SiGe5N8 in Pm, No. 6 | HSE03 | calculated widest gap near the Fermi level 3.853 eV | calculated gap between filled and empty levels 3.853 eV